Computed values

At the r2SCAN level, MnCo4Zn [C2/m] shows a local magnetic moment on Mn of 3.44 μB and a local magnetic moment on Zn of -0.07 μB. According to r2SCAN, Zr3PdAl3Ge2 [P-62m] has a local magnetic moment on Zr of 0.13 μB.